DFT results

compound, case, functional, remark, result
Gd-doped polar orthorhombic Hf0.5Zr0.5O2 (Pca2₁) with Gd on 6.25% of cation sites and charge-compensating vacancies on 1.56% of O sites, "one Hf15Zr15Gd2O63 quasi-random supercell as a single-domain (001) film, equibiaxial strain of -3%, Voigt axes set with 1 on the long axis and 3 on the polarization vector counted from the fluorite structure", r2SCAN meta-GGA, not checked against measurements; functionals disagree widely, e33 -0.53 C m⁻²
"F-modified α-quartz SiO2(0001) with F in place of 0.7 OH per nm², on a surface of 9.7 geminal silanols per nm²", surface unit cell of 1.44 nm², r2SCAN+rVV10, -, "Ev of the slab's upper half relative to E_vac -8.20 eV; lowest unoccupied state in the upper half of the slab, referenced to the vacuum level -1.92 eV"